Task: estimate the rev-vdW-DF2 result for Ba2IrRhNb2F2 (P-4m2) (same cell size and shape as Ba2IrRhSb2F2).
Answer: calculated band gap 0.00 eV